| Crystal | Case | Functional | Remark | Result |
|---|---|---|---|---|
| In-Ga-Zn oxide (amorphous, 4:2:3 metal atomic ratio) | O atom (neighbours Ga at 1.79 Å (which has 4 O), Zn at 2.03 Å (4 O), In at 2.06 Å (5 O); 2.32 Å from the defect) at an O vacancy (charge +2; the missing O was bonded to 2 In, 1 Ga and 1 Zn; nearest metals Ga at 2.1 Å, In at 2.4 Å, In at 2.5 Å, Zn at 2.7 Å and In at 3.0 Å) | r2SCAN meta-GGA | not checked against measurements; a learned potential made the glass; without the cell's charged background, about 0.2 eV higher per unit of positive charge; with the core hole its sign may differ | O 1s BE shift (initial state only) vs. mean O BE of the defect-free film 0.35 eV; initial-state ΔBE(O 1s) vs. the same atom without the defect 0.84 eV |
| Sc in place of Ga paired with a vacancy of N at the 180° domain wall on (21-30) in wurtzite GaN | an IDB* with a kink every 2½ cells, whose step moves those kinks, charge +1, defect at (0.333, 0.667, 0) and (-0.333, 0.333, 0) of the non-polar parent's cell, one defect per 87 Å² of wall | PBEsol on r2SCAN+rVV10 geometries | not checked against measurements; uncorrected for its images' field, which can attract the wall | binding energy of the defect to the domain wall, positive for attraction 0.452 eV; abs(E$_{domain}$ 1 − E$_{domain}$ 2) of the defect 0.001 eV |
| H interstitial in amorphous In-Ga-Zn-O (In:Ga:Zn = 5:1:6) | number of atoms: 162, sample index: 3 | r2SCAN meta-GGA | a learned potential made the glass; the activation energy is too high, to judge by measurements | E$_m$ (long-range, from the deepest site), q = +1 1.36 eV |
| cubic diamond (C) | Mg$_\text{C}$ defect, charge -1, spin 1/2, about C3v symmetry, nucleus: Mg with 12 C at 1.83 to 2.57 Å, part of the defect, 1.88 Å from the atom with the most spin | HSE06 hybrid DFT | - | ²⁵Mg nuclear quadrupole coupling constant 31.0 MHz; η$_Q$ 0.00; local spin population from Voronoi analysis 0.062 electrons; spin-up minus spin-down s occupation in the atom's PAW sphere -0.004 electrons; site-projected net spin of p character (PAW sphere) 0.037 electrons; d-projected spin magnetization within the atom's PAW sphere 0.019 electrons |
| the aqueous equilibrium [In(C2H3N3)(H2O)5]³⁺ + C2H3N3 ⇌ [In(C2H3N3)2(H2O)4]³⁺ + H2O | ligand, in any protonation state: 1,2,4-triazole | ωB97M-V/SMD//B3LYP-D4 with 12 explicit outer waters | this method missed its lab check; the method's mean absolute error on like measurements is 1.8 log units; a structure keeps a stray imaginary mode | base-10 logarithm of the binding constant K at 25 °C 1.2; standard reaction Gibbs energy at 25 °C -6.9 kJ mol⁻¹ |
| gas-phase reaction Si(OMe)3(OEt) → Si(OH)(OMe)3 + C2H4 | - | PBE0-D3(BJ) | not checked against measurements | enthalpy of activation at 298 K (one step) 256.8 kJ mol⁻¹; entropy of activation at 298 K and 1 bar (one step) 0 J/(mol K) |
| pseudomorphic V on bare TaC(100) | - | r2SCAN+rVV10 | this method missed its lab check on wetting | energy per atom to add ML 1, referenced to strain-free bulk metal (negative if wetting) 0.68 eV; energy cost per atom of growing monolayer 2 from strain-free bulk metal -0.45 eV; energy cost per atom of growing monolayer 3 from strain-free bulk metal -0.09 eV; Δγ for the first monolayer, bulk-metal reference 1.10 J/m^2; average energy per atom to desorb the whole first monolayer as free atoms 4.23 eV |
| gaseous AsBr3 | name: arsenic tribromide | ωB97M-V//ωB97X-D3(BJ) | - | Br 4p weight in the hole orbital created by vertical ionization 68 %; As 4p weight in the hole orbital created by vertical ionization 19 %; As 4s weight in the hole orbital created by vertical ionization 12 %; root-mean-square radius of the orbital emptied on vertical ionisation 2.2 Å |
| bare Ru(0001) surface | reaction HfCp(NMe2)3 → C11H22HfN3* + H* (by C-H scission; HfCp(NMe2)3 = (cyclopentadienyl)tris(dimethylamido)hafnium) at a full inhibitor layer of 3-hexyne (bound by hexyne → C6H9* + ½ H2; 3.2 per nm²), supercell area 1.57 nm², p$_{gas}$ = 10 Pa | transition-state theory on r2SCAN+rVV10 | not checked against measurements; with estimated vibrations | Arrhenius activation energy of the reaction from the adsorbed state at 250 °C 1.64 eV; log10 of the pre-exponential factor for the reaction from the adsorbed state in s⁻¹ at 250 °C 8.4; log10 of the rate constant from the adsorbed state in s⁻¹ at 250 °C -7.5; log10 of the fraction of impinging molecules that react at 250 °C -19.4 |
| MFM capacitor at V = 0 (film: Pca21 HfO$_2$ (001), both electrodes: VN (111) with V termination) | film: 8 cation layers, electrodes: rock-salt VN strained to film, model: abrupt and single-domain, P reference: cubic fluorite, layer numbering: from the interface P points away from | r2SCAN+rVV10 | not checked against measurements | g(E$_F$) for cation layer 7 0.0086 per eV per cation; g(E$_F$) for cation layer 8 0.16 per eV per cation |
| Rh adatom on free-standing 1L 1H-MoSe$_2$ with one top-face Se atom exchanged for O | - | RPBE on r2SCAN+rVV10 geometries | not checked against measurements | E$_a$ for penetration of the sheet from above, from the landing site 1.91 eV; out-of-plane diffusion barrier across the sheet from the bottom side, from the landing site 2.24 eV |
| O-doped stepped Ir(211) (one dopant atom on the Ir site 0.7 Å below the surface) | O displaced from the lattice site after relaxation | r2SCAN+rVV10 on rescaled rev-vdW-DF2 geometries | the same calculation in rev-vdW-DF2 missed its lab check on pure metals; metastable, as the impurity lies over 1 eV lower away from the site | substitution energy of O for Ir (O referenced to gas-phase H$_2$O minus H$_2$, Ir to solid Ir) 2.18 eV; energy change on moving the impurity to this site from an equivalent site 4.6 Å below the surface -2.01 eV |
| Sc in place of Al at the 180° domain wall on (21-30) in wurtzite AlN | an IDB* with a kink every 2½ cells, whose step moves those kinks, at -2% biaxial strain across the polar axis, charge 0, one defect per 81 Å² of wall | r2SCAN+rVV10 | not checked against measurements | binding energy of the defect to the domain wall, positive for attraction 0.038 eV; abs(E$_{domain}$ 1 − E$_{domain}$ 2) of the defect 0.000 eV |
| wurtzite AlN with Sc on 50% of the cation sites, with the dopants filling whole columns along c | stress-free, Al24Sc24N48 cell | DFT-LDA | the same calculation in r2SCAN+rVV10 missed its lab check | in-plane optical dielectric constant (perpendicular to c) 5.96; ε∞ (E ∥ c) 6.63 |
| In-Ga-Zn oxide (amorphous, 3:1:1 metal atomic ratio) | Ga atom (with a share of the trapped electrons; neighbours O at 1.92, 1.94 and 2.04 Å; nearest metal In at 2.76 Å; 1.43 Å from the defect) at an O vacancy holding one H (charge -1; as H on metal; the missing O was bonded to 3 In and 1 Ga; nearest metals Ga at 1.4 Å, In at 2.0 Å, In at 2.5 Å, In at 3.6 Å and Ga at 3.9 Å) | r2SCAN ΔSCF | not checked against measurements; a learned potential made the glass; metals trap two of the electrons, and in HSE06 such forms are almost never as stable as charge +1; without the cell's charged background, about 0.2 eV higher per unit of positive charge | Ga 2p XPS binding energy shift vs. the mean over Ga atoms in the defect-free film -0.05 eV |
| α-Al$_2$O$_3$ | Zn$_\text{Al}$ defect, lowest-energy structure taken separately for each charge | r2SCAN meta-GGA | not checked against measurements | relaxation volume in charge state 0 4.2 Å³ |
| HfO$_2$ (Pca2₁) doped with Sn at 6.25% of the cation sublattice | biaxially strained (0%) (111) film, one Hf$_{30}$Sn$_2$O$_{64}$ special quasi-random supercell, monodomain state, direction 1 the long axis and direction 3 the polar axis, with P measured from fluorite | r2SCAN meta-GGA | not checked against measurements | elastic stiffness C$_{44}$ 96 GPa; elastic stiffness C$_{55}$ 85 GPa; elastic stiffness C$_{66}$ 133 GPa |
| model structure 2 for the GeO$_2$-on-Ge(001) system | Ge atom (bonded to 2 O at 1.83 to 1.85 Å and 1 Ge at 2.64 Å; 0.0 Å from the defect's centre; 1.5 Å into the amorphous GeO2 from the interface) at a Ge dangling bond (backed by two O and one Ge) (charge -1; 1.5 Å into the amorphous GeO2 from the interface) in a stack | r2SCAN ΔSCF on HSE06 geometries | atoms' shifts narrowly missed their lab check; one small model of the interface | Ge 2p binding energy shift with respect to the same atom without the defect -1.42 eV |
| pristine Rh(111) | C atom (in C5H5; bonded to H and 2 C, and to Rh of the surface; one of 5 alike) of the adsorbed product of the step RuCp2 → Ru(C5H5)* + C5H5*, coverage = 1.01/nm2 | RPBE ΔSCF on r2SCAN+rVV10 geometries | its lab check passed, but had no case like this; the product may have lower forms | binding energy E$_b$ of the carbon 1s level with respect to the Fermi energy after calibration to one experimental line 284.23 eV |
| isolated neutral K–Sb atom pair | lowest state found, E$_{int}$/V$_{nn}$, with V$_{nn}$ the nuclear repulsion energy | scalar-relativistic r2SCAN | not checked against measurements | screening function at an interatomic distance of 1.2 Å 0.00686; screening function at an interatomic distance of 1.3 Å 0.00510; screening function at an interatomic distance of 1.4 Å 0.00376; screening function at an interatomic distance of 1.5 Å 0.00277; screening function at an interatomic distance of 1.6 Å 0.00204; screening function at an interatomic distance of 1.8 Å 0.00112 |
| free-standing Hf$_{0.5}$Zr$_{0.5}$O$_2$ slab (parent phase: polar orthorhombic Pca21, orientation: (101), cation layers: 5) | polar axis along c, alternating Hf and Zr planes, clean surfaces | LDA on r2SCAN+rVV10 geometries | not checked against measurements; it may have no barrier to the lower form; only metastable | ΔE$_{vac}$ (P+ surface minus P− surface) -0.95 eV |
| low-density amorphous InGaZnO$_4$ (4.75 g/cm³) | O atom (bonded to 1 In and 2 Zn; 3.38 Å from the defect) at an O vacancy holding one H (charge -1; as H on metal; the missing O was bonded to 2 In and 1 Zn; nearest metals In at 2.1 Å, In at 2.1 Å, Zn at 2.2 Å, Zn at 2.7 Å and Zn at 3.6 Å) | HSE06 on r2SCAN geometries | such values missed their lab check; a learned potential made the glass; metals trap two of the electrons, and in HSE06 such forms are almost never as stable as charge +1 | nuclear quadrupole coupling constant C_Q of ¹⁷O 5.69 MHz |
| gaseous SiMe3(OtBu) | name: (tert-butoxy)trimethylsilane | binary-encounter-Bethe (BEB) theory on Hartree-Fock orbitals with an ωB97M-V threshold | not checked against measurements | peak total electron-impact ionisation cross-section 23.3 Å²; position of the maximum in the electron ionisation cross-section 76 eV |
| calcium-doped ZrO$_2$ in the polar Pca2_1 phase, Ca on 3.12% of cation sites with compensating V_O on 1.56% of O sites | +1% biaxially strained (111) film, disorder represented by a single Zr$_{31}$CaO$_{63}$ SQS, concerted polarization flip, polar and spacer layers exchanging roles | r2SCAN+rVV10 | - | V$_{TS}$ per cation 34.34 Å³; calculated band gap E$_g$ (at the transition state) 4.2 eV |
| low-density amorphous form of SiO$_2$ | one triplet O2 molecule, at the migration bottleneck of one glass model, centred 3.41 Å from the nearest atom before gas insertion, tightest contact 3.04 Å from guest O to host O | r2SCAN+rVV10 | not checked against measurements; the glass is a bond-switching model; the search can miss sites where the gas takes an electron or reacts; the top is approximate, as no saddle converged | gas permeation barrier, taken as the maximum insertion energy along the easiest path through the glass with respect to the free gas -0.16 eV; activation energy for diffusion, from the most stable site to the top of the easiest path through the glass 0.13 eV; permeation-barrier zero-point correction ΔE$_{ZPE}$ 0.01 eV |
| beta-Si$_3$N$_4$ | (V$_\text{N}$–C$_\text{Si}$) defect complex, charge +1, on the N site with 3 Si at 1.73 Å, atom: C with 3 N at 1.38 to 1.40 Å, part of the defect | r2SCAN ΔSCF | such values missed their lab check | initial-state C 1s binding-energy shift with respect to the C_Si defect with charge 0 0.16 eV |
| clean TiN(100) surface | reaction [C4H7O]* + Mo(NtBu)2(NMe2)2 → NMe2* + [C4H7O]Mo(NtBu)2(NMe2)* (Mo(NtBu)2(NMe2)2 = bis(tert-butylimido)bis(dimethylamido)molybdenum) at a full inhibitor layer of butanal (bound by butanal → C4H7O* + ½ H2; 5.6 per nm²), less one molecule per cell,, supercell area 1.78 nm², p$_{gas}$ = 10 Pa | transition-state theory on rev-vdW-DF2//r2SCAN+rVV10 | not checked against measurements; a product has no bond to the surface, and might desorb; an unconfirmed saddle; other bonds change too; with estimated vibrations | log10 of the net turnover frequency in s⁻¹ at 150 °C, neglecting competing reactions -29.6; log10 of the net turnover frequency in s⁻¹ at 250 °C, neglecting competing reactions -25.3; log10 of the net turnover frequency in s⁻¹ at 350 °C, neglecting competing reactions -22.4 |
| gas-phase dissociative electron attachment e⁻ + BMe2(NH2) → BMe(NH2) + CH3⁻ | - | B2GP-PLYP-D3(BJ)//ωB97X-D3(BJ) | not checked against measurements | thermochemical threshold E$_{th}$(0 K) 4.39 eV |
| dissociative ionization of gaseous C$_2$H$_3$ into C$_2$H$_2$ + H⁺ + 2 e⁻ by electron impact | parent molecule: vinyl radical | PBE0-D3(BJ)//ωB97X-D3(BJ) | not checked against measurements | thermochemical threshold E$_{th}$(0 K) 15.36 eV |
| Al$_{0.67}$Sc$_{0.33}$N (wurtzite), B content 8.33% of cation sites | (0001) film, ε$_{xx}$ = ε$_{yy}$ = +2%, single SQS cell (Al$_{28}$Sc$_{16}$B$_4$N$_{48}$) | r2SCAN+rVV10 | - | average Born effective charge of N perpendicular to the c axis -2.77 e; Z*$_{33}$(N), mean, with axis 3 along c -3.01 e |
| the gas-phase dissociative ionization e⁻ + SiF(OH)2 → SiF(OH) + OH⁺ + 2 e⁻ | - | B2GP-PLYP-D3(BJ)//ωB97X-D3(BJ) | not checked against measurements | thermochemical threshold E$_{th}$(0 K) 16.34 eV |
| gaseous NEt2 | name: diethylaminyl radical | binary-encounter-Bethe (BEB) theory on Hartree-Fock orbitals with an ωB97M-V threshold | not checked against measurements | total cross section for ionization by electron impact at 10 eV 0.0598 Å²; total cross section for ionization by electron impact at 12 eV 0.247 Å²; total cross section for ionization by electron impact at 15 eV 1.08 Å²; total cross section for ionization by electron impact at 20 eV 3.70 Å²; total cross section for ionization by electron impact at 30 eV 7.90 Å²; total cross section for ionization by electron impact at 50 eV 11.6 Å² |